Simulation summary

| Formula | System | Method | Remark | Area-specific resistance [fΩ m²] | Average electron reflection coefficient [%] | Conductance per area from the Landauer formula [×10¹⁵ S/m²] |
|---|---|---|---|---|---|---|
| the C11b MoSi2(110) / 4 atomic planes of bcc W(110) / C11b MoSi2(110) junction | listed from the bottom up, matched at 4:10:4 surface cells, strained by up to 0.7%, each crystal's close-packed rows turned from the last one's by 4° then 4° | r2SCAN + Landauer transport | this method missed its lab check on sharp joins of pure metals; an idealized interface; sensitive to the cell, as the crystal has few channels | 18.1 | 67.1 | 0.03717 |